Simulation summary

According to RPA@r2SCAN, BaSrH3Br (C2/m, #12) has an alloy formation enthalpy from the P-3m1 parent compounds Ba2H3Br and Sr2H3Br of 2.955 meV/atom.